Simulation summary

Q: What does LAK give for Ta3Nb3Sn2 [Pmm2] (remark: doubtful: it includes the strain energy of another functional's geometry)?
A: The formation energy is -0.08 eV per atom.

Q: What does DFT-r2SCAN give for a neutral Sn vacancy (site 3 of 3) in Sn3Ge6Si [Cm] (30-atom cell, from the pure elements) (remark: doubtful: it includes the strain energy of another functional's geometry)?
A: The energy of formation is 2.84 eV.

Task: estimate the MS2 result for α-quartz SiO2.
Answer: calculated maximum bandgap in the neighbourhood of the Fermi energy 6.214 eV and calculated highest occupied to lowest unoccupied eigenvalue gap 6.214 eV
When it is measured, the band gap is 9.0 eV (quartz, approximate).

Task: estimate the DFT-PBEsol result for a (001)-oriented FeB-type TiSi surface (film 5.0 angstroms in thickness).
Answer: surface energy γ 2.65 J/m^2

Q: What does RPBE give for NaKHCl [I-4m2]?
A: The cell volume per atom is 26.4 Å³/atom.

Q: What does PET-OMAD-S (machine-learned potential) give for marcasite-type OsP2 [Pnnm]?
A: The formation energy is -0.59 eV per atom.
When OsP2 (Pnnm) is measured, the formation enthalpy is -31.5 kcal/mol (298 K).

Task: estimate the DFT-PBE result for a (110)-oriented B1 TaC surface (film 6.3 angstroms in thickness).
Answer: surface energy γ 3.24 J/m^2
In the lab, TaC (phase not stated) shows a mean surface energy of 1.29 J/m² (1373 K).

Q: What does HSE06@PBE give for a (010)-oriented orthorhombic Cd2SnO4 surface (film 14.9 angstroms in thickness)?
A: The electron affinity (EA) is 5.19 eV.

Task: estimate the rSCAN result for a (010)-oriented IrCuGe2 surface [Pnnm] (film 13.1 angstroms in thickness).
Answer: density of electronic states g(E) within roughly 0.2 eV on either side of the Fermi level 0.428 states/eV per atom

Task: estimate the rev-vdW-DF2 result for antimony on the selenium site in Pt2S2SeTe [P3m1] (site fraction 1/4).
Answer: unit-cell parameter a 3.791 Å, lattice parameter c 9.715 Å, average nearest-neighbor distance at the 3-coordinate dopant site 2.675 Å and per-atom volume change ΔV/V_0 0.693 %

Task: estimate the DFT-PBEsol result for a (11-20)-oriented TaWN2 surface [P3m1] (film 7.5 angstroms in thickness) (remark: doubtful: it includes the strain energy of another functional's geometry).
Answer: surface energy γ 1.56 J/m^2

Q: What does RPBE give for a (100)-oriented HfNi2Si2 surface [I4/mmm] (film 3.8 angstroms in thickness)?
A: The calculated bandgap is 0.00 eV.

Q: What does PBE+D3(BJ) give for SnSiS2Te2 [Pm]?
A: The calculated bandgap is 0.00 eV.

Q: What does DFT-PBE give for a neutral silicon-site vacancy (site 1 of 4) in Ge2Si [Pm] (24-atom supercell)?
A: The average outward displacement of the defect's nearest neighbors is -0.500 Å and the maximum host-atom displacement is 1.773 Å.

Task: estimate the DFT-PBE result for a (110)-oriented MoFePtNi surface [P4mm] (film 5.7 angstroms in thickness).
Answer: density of electronic states g(E) within roughly 0.2 eV on either side of the Fermi level 1.018 states/eV per atom, spin polarization ratio near the Fermi energy -32.28 % and largest single-site spin moment (m_max) 3.036 μ_B

Task: estimate the rev-vdW-DF2 result for a (001)-oriented Sc4InN5 surface [I4/m] (film 6.8 angstroms in thickness).
Answer: valence band maximum below the vacuum level 4.18 eV